First-principles data

formula & symmetry & case & functional & remark & result \\
\hline
diamond cubic Si & - & chlorine on a lattice site (Cl$_\text{Si}$), charge 0, spin 1/2, about C1 symmetry, nucleus: Si with 4 Si at 2.35 to 2.36 Å, 3.65 Å from the atom with the most spin & PBEsol on HSE06 geometries & may be spin-contaminated & Voronoi spin population of the atom 0.020 electrons \\
monoclinic HfO2 & P21/c & Nb on Hf's site next to a vacancy of O, charge -2, spin 1/2, on the O site with 4 Hf at a mean 2.20 Å, about C1 symmetry, nucleus: Hf with 6 O at 2.10 to 2.22 Å, 3.09 Å from the atom with the most spin & HSE06 & - & Voronoi spin population of the atom 0.004 electrons; d-orbital spin population in the atom's PAW sphere -0.002 electrons \\
4H-SiC & P6$_{3}$mc & defect pair of substitutional scandium on the silicon site and substitutional fluorine on the carbon site (Sc$_\text{Si}$–F$_\text{C}$), 4H polytype, charge -1, spin 1/2, on the hexagonal site of Si and the quasi-cubic site of C, about Cs symmetry, nucleus: Si with 3 C at 1.87 to 1.94 Å, 2.84 Å from the atom with the most spin, mean of 2 alike & PBEsol on HSE06 geometries & - & Voronoi spin population of the atom 0.173 electrons \\
ordered Hf$_{0.5}$Zr$_{0.5}$O$_{2}$ & Pc & defect pair of an oxygen vacancy defect and substitutional silicon on the hafnium site (Vac$_\text{O}$–Si$_\text{Hf}$), polar orthorhombic phase, Hf and Zr in alternate (001) planes, charge +1, spin 1/2, on the O site with 2 Hf and 2 Zr at a mean 2.19 Å, about C1 symmetry, nucleus: Si with 5 O at 1.72 to 1.87 Å, part of the defect, 3.79 Å from the atom with the most spin & HSE06 & this charge is never the stable one & Voronoi spin population of the atom 0.001 electrons; s-orbital spin population in the atom's PAW sphere 0.001 electrons \\
hafnon (HfSiO$_{4}$) & - & silicon vacancy defect (Vac$_\text{Si}$), charge +2, spin 2, about Cs symmetry, nucleus: Si with 5 O at 1.65 to 1.86 Å, part of the defect, 3.28 Å from the atom with the most spin & PBEsol on HSE06 geometries & a lower, rearranged state exists; the state is in doubt & Voronoi spin population of the atom -0.020 electrons \\
β-Si$_{3}$N$_{4}$ & P6$_{3}$/m & defect pair of substitutional phosphorus on the silicon site and substitutional magnesium on the silicon site (P$_\text{Si}$–Mg$_\text{Si}$), charge 0, spin 1/2, about C1 symmetry, nucleus: Mg with 4 N at 1.92 to 2.00 Å, part of the defect, 2.0 Å from the atom with the most spin & DD-PBE0 on HSE06 geometries & - & Voronoi spin population of the atom -0.001 electrons \\
monoclinic ZrO$_{2}$ & - & defect pair of an oxygen vacancy defect and substitutional silicon on the zirconium site (Vac$_\text{O}$–Si$_\text{Zr}$), charge +1, spin 1/2, on the O site with 3 Zr at a mean 2.09 Å, about C1 symmetry, nucleus: Si with 4 O at 1.66 to 1.70 Å, part of the defect, 3.36 Å from the atom with the most spin & PBEsol on HSE06 geometries & this charge is never the stable one & Voronoi spin population of the atom 0.011 electrons \\
hexagonal La$_{2}$O$_{3}$ & P-3m1 & defect pair of substitutional zirconium on the lanthanum site and substitutional fluorine on the oxygen site (Zr$_\text{La}$–F$_\text{O}$), charge -1, spin 1/2, on the O site with 6 La at a mean 2.73 Å, about C1 symmetry, nucleus: La with 7 O at 2.31 to 2.78 Å, 6.68 Å from the atom with the most spin & DD-PBE0 on HSE06 geometries & the cell is far too small for this state & Voronoi spin population of the atom 0.004 electrons \\
cubic GaAs & - & defect pair of a gallium vacancy defect and substitutional sulfur on the arsenic site (Vac$_\text{Ga}$–S$_\text{As}$), charge 0, spin 1, about Cs symmetry, nucleus: Ga with 4 As at 2.46 to 2.48 Å, 4.5 Å from the atom with the most spin, mean of 2 alike & HSE06 & the ground state is unsure & Voronoi spin population of the atom 0.034 electrons; s-orbital spin population in the atom's PAW sphere 0.002 electrons; l = 1 component of the spin population in the atom's PAW sphere 0.021 electrons; d-orbital spin population in the atom's PAW sphere 0.005 electrons \\
anatase (TiO$_{2}$) & - & substitutional scandium on the titanium site (Sc$_\text{Ti}$), charge 0, spin 1/2, about C2v symmetry, nucleus: Sc with 6 O at 2.03 to 2.24 Å, part of the defect, 2.24 Å from the atom with the most spin & r2SCAN on HSE06 geometries & a lower, rearranged state exists & Voronoi spin population of the atom -0.005 electrons \\
α-Al$_{2}$O$_{3}$ & R-3c & defect pair of an aluminum vacancy defect and substitutional hafnium on the aluminum site (Vac$_\text{Al}$–Hf$_\text{Al}$), charge 0, spin 1, about C1 symmetry, nucleus: Hf with 6 O at 1.90 to 2.25 Å, part of the defect, 3.48 Å from the atom with the most spin & HSE06 & - & Voronoi spin population of the atom -0.001 electrons; d-orbital spin population in the atom's PAW sphere -0.001 electrons \\
rutile SnO$_{2}$ & P4$_{2}$/mnm & substitutional ruthenium on the tin site (Ru$_\text{Sn}$), charge +1, spin 3/2, about D2h symmetry, nucleus: Ru with 6 O at 1.95 to 1.98 Å, part of the defect and with the most spin & HSE06 & - & Voronoi spin population of the atom 2.169 electrons; s-orbital spin population in the atom's PAW sphere 0.010 electrons; l = 1 component of the spin population in the atom's PAW sphere 0.007 electrons; d-orbital spin population in the atom's PAW sphere 2.129 electrons \\
zinc-blende GaP & F-43m & Si on Ga's site next to a vacancy of Ga, charge -1, spin 1/2, about C1 symmetry, nucleus: P with 4 Ga at 2.36 to 2.40 Å, 3.84 Å from the atom with the most spin & r2SCAN on HSE06 geometries & - & Voronoi spin population of the atom 0.045 electrons \\